{"compound": "In4Se3S", "space_group": "Pm", "system": "sheet, 1 layer", "method": "HSE12", "calculated band gap Eg [eV]": 2.7}